Calculated properties

Compound & System & Method & Remark & Lower limit of log10 of the uptake rate on Ru(0001) over that on SiOCH (150 °C) & Upper limit of log10 of the uptake rate on Ru(0001) over that on SiOCH (150 °C) \\
\hline
bare Ru(0001) versus methylated amorphous SiO$_2$ (SiOCH model) with 2.8 Si-CH$_3$ per nm² and 1.4 OH per nm² & initial uptake of bis(ethylcyclopentadienyl)ruthenium after the inhibitor bis(dimethylamino)dimethylsilane (100 Pa; a layer with a one-molecule gap in each cell wherever it stays, which leaves SiOCH with none), precursor at 10 Pa & transition-state theory on optB88-vdW//r2SCAN+rVV10 (no better than guessing on published processes) & r2SCAN+rVV10 missed its lab check on sticking probabilities; first steps on ideal surfaces, not a film's selectivity; one patch of a glass that a learned potential made; the limits are for a further step that takes 1 s or no time; the slab may have a lower form; this approach missed its lab check on selectivity; uptake on Ru(0001) may be too high; uptake on SiOCH may be too high & 14.4 & 18.1 \\